{"compound": "AlIr4Ta3", "space_group": "#123", "method": "DFT-r2SCAN", "magnetization M [μB/atom]": 0.00}